DFT results

At the r2SCAN+D3(BJ) level, BiInOS2 (space group P4/nmm, tetragonal) shows a formation energy of -0.98 eV per atom.

At the LDA level, Pb2AgCuS2F2 (space group P-4m2, tetragonal) (remark: doubtful: it includes the strain energy of another functional's geometry) shows a formation energy of -1.09 eV per atom.